DFT results

Formula	Symmetry	System	observed	Method	Result
ε-bismuth oxide	-	-	Bi2O3 (α (bismite), P21/c): density 9.371 g/cm³ (X-ray); Bi2O3 (β, tetragonal, P-421c): band gap 2.58 eV	HSE06	calculated least direct gap 3.20 eV; density 8.08 g/cm³; energy above competing phases -47 meV/atom
Al3MnNb2	P63/mmc	-	-	r2SCAN	calculated band gap 0.00 eV
AlPtLu	Pnma	-	-	r2SCAN	spin polarisation of the current, negative for the minority spin 0.00 %; lowest plasma frequency of any direction 3.17 eV; highest plasma frequency of any direction 4.26 eV; resistivity times mean free path 18.5 10⁻¹⁶ Ω m²; resistivity times mean free path, along the best axis 15.8 10⁻¹⁶ Ω m²; resistivity times mean free path, along the worst axis 25.1 10⁻¹⁶ Ω m²
Ir6Mn7NaAs	P4/nmm	-	-	r2SCAN	largest atomic moment 3.74 μB; magnetisation 0.00 T; size of the spin polarisation at Fermi level 0.00 %; lead of parallel spins over the best other order -203 meV per magnetic atom
K4PdPtAs4	C2/m	-	-	r2SCAN+rVV10	net magnetic moment 0.00 μB per atom
ZrNpC2	R-3m	spin polarization neglected	-	r2SCAN	density 10.66 g/cm³; cohesive energy 6.68 eV/atom; states at Fermi level 1.713 per eV per atom
Ta4CuLu11O28	P1	-	-	r2SCANh	formation energy -3.47 eV per atom
strontium hexafluorogermanate	P-1	spin polarization neglected	-	r2SCAN	calculated least direct gap 6.94 eV